First-principles data

r2SCAN+U+rVV10 predicts that monoclinic KMoCl₆ (space group C2/c) has an energy above hull (E_hull) of 14 meV per atom and a ρ of 2.68 g cm⁻³.